Within PBEsol ΔSCF on r2SCAN+rVV10 geometries, a surface Hf atom (bonded to 5 O and F, and to O of the adsorbate; 3.9 Å below the adsorbate-free surface's top heavy atom; one of 2 alike) beside adsorbed atomic O on a-HfO2 (6.7 F/nm²) (coverage 0.84 × 10¹⁴ cm⁻²) (remark: its lab check passed, but had no case like this; one small patch, and a learned potential made the glass; the surface is metastable, as it has a lower form; its calibration, in a metal, may not carry over; a bond of the surface opens; less sure for a transition metal in a compound) is found to have an EB(Hf 4f7/2) (adsorbate-free surface E_vac = 0, calibrated to one experimental line) of 22.00 eV.
Tellurium on the arsenic site (Te_{As}) in ordered In0.75Al0.25As (space group P-43m, cubic) (alloy with ordered site occupancies) was studied in r2SCAN+rVV10, where its Bader charge of the Te atom in charge state +1 equals -0.86 e.
An O atom (bonded to 1 H at 1.00 Å, 2 In at 2.18 to 2.30 Å and 1 Al at 2.23 Å; bonded to the added H and Al; 6.7 Å into the amorphous In3GaZn2O8 from the interface) at Al on In's site with added H (charge +1; 6.9 Å into the amorphous In3GaZn2O8 from the interface) in a stack of amorphous Al2O3 on amorphous In3GaZn2O8 was studied in r2SCAN ΔSCF on HSE06 geometries (remark: atoms' shifts narrowly missed their lab check; one small model of the interface), where its O 1s BE shift vs. the same atom without the defect equals 1.84 eV.
Within HSE06 on r2SCAN geometries, an excess Ag atom dissolved in P-doped SiO2 glass with P:Si of 1:8 (charge state q = 0, lowest-energy site per supercell, averaged over supercells) (remark: not checked against measurements; the glass is a bond-switching model) is found to have an insertion energy relative to an isolated Ag atom of 0.15 eV.
Within optB86b-vdW on r2SCAN geometries, vacancy-mediated scandium diffusion in RuTi (space group Pm-3m, cubic) (occupying the Ti lattice site, associated with a missing Ti atom) (remark: not checked against measurements; an upper bound; activation energies built on it missed their lab check) is found to have a 3D migration barrier of 2.52 eV and an energy of the highest solute–vacancy exchange transition state above the lowest-energy solute–vacancy pair of 2.11 eV.
Within HSE06 hybrid DFT, Mg on In's site next to P on In's site in zinc-blende InP (space group F-43m) (in its lowest form at each charge) is found to have an acceptor level (-1/0) above Ev of 1.29 eV, a pressure coefficient of ε(0/-1) − EV of -5 meV/GPa and a pressure coefficient of EC − ε(0/-1) of 93 meV/GPa.
the H_i defect in amorphous In-Ga-Sn-Zn oxide (In:Ga:Sn:Zn = 2:1:1:2) (number of atoms: 145, sample index: 6, Fermi level: CBM, reference: ½H2) was studied in HISS (remark: a learned potential made the glass; the activation energy is too high, to judge by measurements on In-Ga-Zn oxides), where its formation energy of the most stable site plus percolation barrier for migration, charge +1 equals 0.47 eV.
Within r2SCAN+rVV10, Ba,Nb:HfO2, orthorhombic Pbcn, 3.12% Ba + 6.25% Nb on cation sites (zero stress, one Hf29Nb2BaO64 special quasirandom structure (SQS)) (remark: not checked against measurements) is found to have a calculated band gap Eg (counting any defect levels) of 3.75 eV.
polar Pca2₁ Hf0.25Zr0.75O2 containing Ca on 6.25% of cation sites together with compensating O-site vacancies on 3.12% of O sites (zero stress, one Zr23Hf7Ca2O62 special quasirandom structure (SQS)) was studied in DFT (PBEsol) (remark: not checked against measurements), where its Hill-averaged bulk modulus equals 200 GPa and its Hill-averaged shear modulus equals 92 GPa.
Within r2SCAN meta-GGA, TiAl (titanium aluminide) (space group P4/mmm, tetragonal) (L1_0 phase strained along the normal of (100) with the in-plane dimensions held fixed) (remark: run without spin, though a magnetic state lies lower at the highest stress; past the first instability in r2SCAN) is found to have a frequency of the softest non-translational phonon mode in a small supercell under 21% tensile strain (negative values denote imaginary modes) of -1.00 THz.
The recoil ejection of Si from the surface of H-terminated 4H-SiC(000-1) with one H bonded to every topmost C (Si sitting 1.70 Å below the top atom, 4-fold coordinated to substrate C, one run after a 17.81 eV kick straight out along the normal, lateral cell area 0.98 nm², 0 K) was studied in r2SCAN molecular dynamics, where its rise in potential energy 4.98 fs into the simulation equals 2.21 eV, its rise in potential energy 10.49 fs into the simulation equals 4.26 eV, its rise in potential energy 15.54 fs into the simulation equals 5.18 eV, its rise in potential energy 22.23 fs into the simulation equals 8.30 eV, its rise in potential energy 30.23 fs into the simulation equals 10.76 eV and its rise in potential energy 39.55 fs into the simulation equals 13.62 eV.
Within r2SCAN+rVV10, the tetragonal polymorph of ZrO2 (P42/nmc) with 6.25% of its cation sites taken by Ge and 6.25% by Ce (zero stress, one Zr28Ge2Ce2O64 special quasirandom structure (SQS)) is found to have an average effective coordination number of O of 3.2 and a mean bond length around O of 2.119 angstrom.
Within r2SCAN+rVV10//rev-vdW-DF2, the reaction Pt(CH3)3(Cp)* → Pt(CH3)2(Cp)* + CH3* on Si-terminated PtSi(011) (axes b < a < c) precovered with 5.7 Cl per nm² (1.58 nm² cell) (remark: the same calculation in rev-vdW-DF2 missed its lab check on clean surfaces' barriers; the surface itself rearranges; it binds differently on the clean surface) is found to have an ETS(covered) − ETS(clean), both relative to the gas phase of 1.22 eV.
IrCl(CO)3* → IrCl(CO)2* + CO* on Ir(111) precovered with 21.3 B atoms/nm² (A = 1.03 nm²) was studied in r2SCAN+rVV10//rev-vdW-DF2 (remark: the same calculation in rev-vdW-DF2 missed its lab check on clean surfaces' barriers; the barrier may be too high, as the path starts above the reactants' lowest state; the search may have missed a lower arrangement of the layer), where its Ea,app (from the gas-phase reactant) equals -1.62 eV and its ETS(covered) − ETS(clean), both relative to the gas phase equals 2.30 eV.
Within r2SCAN meta-GGA, an O atom (bonded to 4 In; 3.80 Å from the defect) at an O vacancy holding one H (charge -1; as H on metal; the missing O was bonded to 4 In; nearest metals In at 1.7 Å, In at 2.3 Å, In at 2.4 Å, In at 2.7 Å and In at 3.2 Å) in amorphous In-Ga mixed oxide with a molar In-to-Ga ratio of 3:1 (remark: not checked against measurements; a learned potential made the glass; it may ionize in a larger cell; metals trap two of the electrons, and in HSE06 such forms are almost never as stable as charge +1; without the cell's charged background, about 0.2 eV higher per unit of positive charge; with the core hole its sign may differ) is found to have an initial-state chemical shift of the O 1s binding energy from its mean in the defect-free film of 0.10 eV and an initial-state chemical shift of the O 1s XPS binding energy from the same atom's defect-free value of 0.05 eV.
The manganese-calcium pair (Mn_{Ga}–Ca_{Ga}) in wurtzite gallium nitride (space group P6_3mc, hexagonal) (charge -1, spin 2, about Cs symmetry, nucleus: Mn with 4 N at 1.87 to 2.04 Å, part of the defect and with the most spin) was studied in r2SCAN on HSE06 geometries, where its N↑ − N↓ in the atom's Voronoi cell equals 3.682 electrons.
Within DFT (PBEsol), a 4-atom Au nanocluster on the CH3-capped Si(111) surface, one CH3 per top Si atom (minimum-energy configuration found, non-reacted with the surface) (remark: the same calculation in r2SCAN+rVV10 missed its lab check; may include a change of the surface itself; an atom lies within the surface; includes the cost of raising sunken adatoms to the surface; the intact adatom is only metastable; rests on an intact structure that is metastable against reacting with the surface) is found to have a −E_form per atom of the adsorbed cluster, relative to isolated adatoms (positive = stable) of 0.80 eV and an E_(N−1) + E1 − EN (adsorbed clusters and isolated adatom) of 1.83 eV.
An O atom (neighbours Ga at 1.97 Å (which has 5 O), In at 2.17 Å (5 O), In at 2.32 Å (5 O), In at 2.33 Å (5 O)) in a-InGaZnO (In:Ga:Zn = 2:2:1) (quenched sample no. 6, free of defects, convolved with a 1 eV broadening function, energies calibrated on the observed peak of ZnO) was studied in r2SCAN with a full core hole (remark: such values missed their lab check; a learned potential made the glass), where its O K-edge absorption onset at a cross section of 0.25 Mb equals 531.65 eV, its normalized first moment of the O K-edge XAS spectrum over 528–548 eV equals 538.16 eV, its energy of the 1st of 3 peaks in the oxygen K-edge X-ray absorption spectrum equals 532.9 eV, its O K-edge NEXAFS peak energy (2nd peak out of 3) equals 535.0 eV and its O K-edge absorption peak energy (3rd of 3 peaks) equals 537.6 eV.
The hafnium-germanium pair (Hf_{Si}–Ge_{Si}) in beta-silicon nitride (charge -1, spin 1/2, about C1 symmetry, nucleus: Si with 4 N at 1.65 to 1.74 Å, 3.09 Å from the atom with the most spin) was studied in HSE06 hybrid DFT (remark: this charge is never the stable one; the isotropic part lacks core polarization), where its A_iso(²⁹Si) equals -56.3 MHz and its axial component b of the ²⁹Si hyperfine tensor (A∥ = a + 2b) equals -2.95 MHz.
Within r2SCAN meta-GGA, an O atom (bonded to 3 In and 1 Ga; to 3 In without the defect; 3.44 Å from the defect) at an O vacancy (charge 0; the missing O was bonded to 2 In and 2 Ga; nearest metals In at 1.7 Å, Ga at 1.7 Å, In at 2.1 Å, Ga at 2.9 Å and Ga at 3.6 Å) in amorphous In-Ga mixed oxide with a molar In-to-Ga ratio of 2:1 (remark: not checked against measurements; a learned potential made the glass; includes a lasting rearrangement of the glass; with the core hole its sign may differ) is found to have an initial-state chemical shift of the O 1s binding energy from its mean in the defect-free film of -0.56 eV and an initial-state chemical shift of the O 1s XPS binding energy from the same atom's defect-free value of -0.33 eV.
the gas-phase protolysis Pt(CH3)3Cp + HI → Pt(CH3)2CpI + CH4 was studied in r2SCAN-D4//ωB97X-D3(BJ) (remark: the same calculation in ωB97M-V missed its lab check on activation energies), where its enthalpy of the singlet transition state for step 1 of 2 relative to the separated reactants at 298 K equals 74.0 kJ/mol.
ring-opening reaction of cyclo[C(O)CCHCHCHCCHCH]* to adsorbed CHCHCCHCHCHCCO over Rh(100) was studied in harmonic transition-state theory on optB88-vdW//rev-vdW-DF2 (remark: the same calculation in rev-vdW-DF2 missed its lab check on barriers), where its log₁₀ of the forward rate constant kf (s⁻¹) at 200 °C equals 4.6, its log₁₀ of the forward rate constant kf (s⁻¹) at 300 °C equals 6.2, its log₁₀ of the forward rate constant kf (s⁻¹) at 400 °C equals 7.3 and its log10(k_rev/s⁻¹) at 300 °C equals -4.5.
Within DD-PBE0, fluorine incorporated in place of oxygen in an amorphous oxide of In, Ga and Zn in the atomic ratio 5:1:6 (O site, original bond lengths Zn–O 1.97 Å, In–O 2.05 Å, In–O 2.12 Å, Zn–O 2.33 Å) (remark: a learned potential made the glass; not checked against measurements; one site in one model; includes a lasting rearrangement of the glass) is found to have a Fermi level, counted upwards from the conduction band minimum, at which the ion takes two electrons and parts into a neutral O vacancy and a distant ion (charge +1) of 0.07 eV.
Within CCSD(T)//ωB97X-D3(BJ), F⁻ formation from gaseous WF5(NH2) by electron-induced ion-pair dissociation, leaving WF4(NH2)⁺ (remark: not checked against measurements) is found to have a thermochemical onset at 0 K of 9.58 eV.
Within rev-vdW-DF2//r2SCAN+rVV10, the reaction ZrI* + 3 F* → Zr vacancy + ZrF3I(g) at a top Zr atom (originally bonded to 6 F; already out on the surface, 6.4 Å from its lattice site) on F-terminated m-ZrO2(-111) (18.0 F nm⁻²) (surface: rebuilt, cell area: 1.33 nm²) (remark: not checked against measurements; the surface has many rebuilt forms, and lower ones may exist; the surface is metastable, as it has a lower form) is found to have a ΔE_des of the etch product of 1.98 eV.
The reaction SiH3CH3(g) → SiH3* + CH3* (dissociative adsorption; the two halves go to neighbouring atoms of two dimers in one row) at whichever two nearby dimer atoms give the lowest path (bare Ge and bare Ge) on clean Ge(001)-2×1 (2.56 nm² cell) was studied in r2SCAN+rVV10, where its transition-state interatomic distance of the Si–Ge bond made in the reaction equals 2.73 angstrom, its transition-state interatomic distance of the C–Ge bond made in the reaction equals 2.25 angstrom, its TS bond length of the Si–C bond that is cleaved equals 2.14 angstrom and its lower bound on the imaginary mode frequency at the first-order saddle point equals 303 cm^-1.
Within HSE06 hybrid DFT, an As vacancy near the interface of HfO2 on In-terminated InAs(001) (1.9 Å into the InAs from interface 1, the upper cation-terminated (001) face of InAs against HfO2, at a site bonded to 4 In) (remark: one site in one model; a metastable level; not converged with the cell's size; this method missed its lab check) is found to have an Et − Ev (+2/+1), InAs of 0.00 eV, a trap depth below the InAs conduction band edge, +2/+1 transition of 0.25 eV, a (+2/+1) charge transition level above the VBM of amorphous HfO2 of 2.48 eV and a trap depth below the conduction band of amorphous HfO2, +2/+1 transition of 3.08 eV.
A surface Ta atom (bonded to 10 Ta, and to Al of the adsorbate; level with the adsorbate-free surface's top heavy atom; one of 2 alike) beside the adsorbed product of the step AlMe2* → AlMe* + Me* (earlier: AlMe3 monomer dissociates at its bond to Me) on uncovered (110) face of tantalum (coverage 0.81 × 10¹⁴ cm⁻²) was studied in PBEsol ΔSCF on r2SCAN+rVV10 geometries (remark: its lab check passed, but had no case like this; the product may have lower forms), where its Ta 4f7/2 binding energy (referenced to the Fermi level, calibrated to one measured line) equals 21.66 eV and its Ta 4f7/2 BE shift from the substrate signal equals 0.10 eV.
Within r2SCAN meta-GGA, an In atom (bonded to 5 O; 3.33 Å from the defect) at interstitial H (charge -1; as H on metal; nearest metals In at 2.0 Å, In at 2.1 Å, In at 2.4 Å, In at 2.8 Å and In at 3.3 Å) in In2O3 (amorphous) (remark: such values missed their lab check, which had only other elements; a learned potential made the glass; usually not the lowest form at this charge) is found to have a ¹¹⁵In nuclear quadrupole coupling constant (C_Q) of 211 MHz and a quadrupolar asymmetry of 0.60.
Within r2SCAN meta-GGA, near-interfacial O_i defect in an a-ZrO2/a-Al2O3 stack (5.3 Å deep in the amorphous ZrO2 measured from interface #1, number of Zr bonds 3 for charge +2 e and 3 for charge -2 e) (remark: one site in one model; not converged with the cell's size; its depth differs with its charge; the same calculation in HSE06 missed its lab check) is found to have an effective U for charge state -1 of -0.62 eV.
Within HSE06 hybrid DFT, the silicon-calcium pair (Si_{Ga}–Ca_{Ga}) in β-gallium oxide (space group C2/m, monoclinic) (charge +1, spin 1/2, on the Ga site with 4 O at a mean 1.84 Å and the Ga site with 6 O at a mean 2.00 Å, about C1 symmetry, nucleus: O with 3 Ga at 1.86 to 1.97 Å, 2.71 Å from the atom with the most spin) is found to have a smallest-magnitude principal value of the ¹⁷O hyperfine tensor of -1.68 MHz, a ¹⁷O HFC principal value Aii (second largest in magnitude) of -2.06 MHz, an oxygen-17 hyperfine interaction tensor eigenvalue farthest from zero of -29.0 MHz and a core spin-polarisation contribution to A_iso(¹⁷O) of 7.29 MHz.
Within r2SCAN meta-GGA, Al on Zn's site in zinc-blende ZnS (space group F-43m) is found to have a Bader charge of the Al atom in charge state +1 of 2.37 e.